Calculated properties

| Compound | Space group | Theory | Remark | Result | measured |
|---|---|---|---|---|---|
| SbCl4F | I-4 | r2SCAN+rVV10 with independent particles and HSE06's gap, at 589 nm | - | birefringence at 589 nm, if that lies below the direct gap 0.129; refractive index at 589 nm, if that lies below the direct gap 1.82 | - |
| ThRu4Sb12 | Im-3 | DFT-PBEsol | - | mean linear thermal expansion at 300 K in the full quasi-harmonic approximation by PBEsol 9.2 10⁻⁶/K; share of the other modes' expansion at 300 K that stiffening modes cancel, by PBEsol 0.0 % | - |
| Ca2TiO4 | Pbca | DFT-r2SCAN | without LO-TO splitting | highest zone-center phonon frequency 814 cm-1 | - |
| Tb2Mo2C3 | C2/m | PBEsol, Reuss's bound at 300 K | - | Reuss bulk modulus at 300 K by PBEsol 160 GPa | - |
| K3SbS4 | Cmc21 | DD-r2SCANH with spin-orbit coupling | - | excess of the least direct gap over the band gap by DD-r2SCANH 0.00 eV | - |
| Ca3GeN3 | R-3 | a calculation of effective masses (r2SCAN on HSE06's structure, without spin-orbit coupling) | - | mean hole mass in r2SCAN 1.46 mₑ; density-of-states mass of the electrons 0.94 mₑ; electron mass in the lightest direction 0.73 mₑ; electron mass in the heaviest direction 1.47 mₑ; electrons' distance to the next band at their edge 2.26 eV; density-of-states mass of the holes 3.12 mₑ | - |
| BaThTe2 | P63/mmc | r2SCAN, from the optical spectrum | - | plasma energy of the free electrons 2.57 eV | - |
| LiCuS | Cmcm | r2SCAN+D4 | - | theoretical least direct gap 2.23 eV | - |
| Hg2MoTe2O8 | C2/c | DFT-HSE06 | - | volume 24.9 Å³/atom | - |
| BaC4O4 | C2/m | r2SCAN+rVV10 | - | static dielectric constant 7.1 | - |
| CsGaO2 | P-62c | r2SCAN, of the electrons alone, at long wavelengths | - | refractive index 1.653; birefringence 0.042 | - |
| ReAlGe | I4mm | DFT-r2SCAN | - | net magnetic moment 0.00 μB/atom | - |
| CaIn5N2 | P-3m1 | r2SCAN+rVV10 | - | net magnetic moment 0.00 μB/atom | - |
| Ba3CdN | P63/mmc | DFT-PBEsol | - | volume 34.5 Å³/atom | - |
| VP4 | C2/c | DFT-PBEsol | - | net magnetic moment 0.00 μB/atom | - |
| SrAl2Te4 | I422 | DFT-r2SCAN | - | volume 33.9 Å³/atom | - |
| NaRhH3 | Pm-3m | DFT-r2SCAN | - | phonon-limited resistivity at 300 K 1.2 μΩ cm | - |
| Cs3BiBr6 | C2/c | r2SCAN+rVV10 | - | theoretical band gap 3.53 eV | - |
| NaNbN2 | Fd-3m | r2SCAN+rVV10, averaged at 300 K | - | mean hole mass 1.23 mₑ | - |
| Ra2ZnN2 | I4/mmm | DFT-HSE06 | - | complexity factor of the electrons in HSE06 1.1; density-of-states mass of the electrons in HSE06 0.33 mₑ; electron mass in HSE06, in the lightest direction 0.20 mₑ; electron mass in HSE06, in the heaviest direction 0.46 mₑ; least vertical distance from the electrons' band to the next, near its edge, in HSE06 0.91 eV; assured complexity factor of the electrons in HSE06 1.0 | - |
| Ca4Ir7As6 | Im-3m | PBEsol, quasi-harmonic to first order | - | mean linear thermal expansion at 300 K by PBEsol 10.4 10⁻⁶/K; mean linear thermal expansion from 300 to 1000 K by PBEsol 10.9 10⁻⁶/K; mean Grüneisen parameter at 300 K by PBEsol 1.95; thermal pressure coefficient at 300 K by PBEsol 4.58 MPa/K | - |
| CaTeI | P4/nmm | r2SCAN+rVV10 | - | density 5.09 g/cm³; cohesive energy 3.48 eV/atom; states at Fermi level 0.139 per eV per atom | - |
| LiPdZn2 | Fm-3m | DFT-r2SCAN | - | phonon-limited resistivity at 300 K 6.5 μΩ cm | - |
| Na2PtBr6 | P21/c | r2SCAN+rVV10 | - | static dielectric constant 7.3 | - |
| Rb2UZrO6 | P4mm | DFT-r2SCAN | - | volume 15.2 Å³/atom | - |
| YZn3N3 | P63/mmc | DFT-r2SCAN | - | formation energy -0.62 eV/atom | - |
| Rb2SrSb2O7 | I4/mmm | DFT-HSE06 | - | theoretical least direct gap 2.57 eV | - |
| LaRuSi3 | I4mm | DFT-r2SCAN | - | spread of the superconducting gap over the Fermi surface in r2SCAN 46 %; coherence length without defects in r2SCAN 512 nm; London penetration depth without defects in r2SCAN 56 nm; product of λ and the phonons' mean square energy in r2SCAN 298 meV²; logarithmic mean energy of the phonons that couple in r2SCAN 21.1 meV | - |
| Cs2Mg4In2P3 | I4/mmm | r2SCAN+rVV10 | - | bulk modulus 28 GPa; shear modulus 8 GPa; Young's modulus 23 GPa | - |
| LaNb2Si2C | P4/mmm | r2SCAN+rVV10 | - | density 6.16 g/cm³; energy above competing phases 75 meV/atom; cohesive energy 6.53 eV/atom; states at Fermi level 0.55 per eV per atom | - |
| Y3MgN | Cmcm | r2SCAN+rVV10 | - | formation energy -0.78 eV/atom | - |
| orthorhombic BaCl2 | Pnma | r2SCAN, of the electrons alone | - | birefringence 0.014; refractive index 1.762 | refractive index = 1.736 (α) |